Calculated properties

HSE12 run on Cu3Sr2Se2O2 (I4/mmm) (remark: doubtful: a missing or small moment may come from starting with too little spin, or none) finished: DOS within ~0.4 eV of EF = 0.157 states/eV per atom
GGA-PBEsol run on L21 SnCuRh2, platinum-for-rhodium substitution (Pt_Rh), 1 out of 16 finished: DOS within ~0.4 eV of EF = 0.411 states/eV per atom
mBEEF run on AgAu2 (Pnma), neutral gold-on-silver antisite defect (Au_Ag), 24-site supercell finished: DOS within ~0.4 eV of EF = 0.257 states/eV per atom
r2SCAN+D3(BJ)-ATM run on RhZr6As2 (P31m) finished: DOS within ~0.4 eV of EF = 0.759 states/eV per atom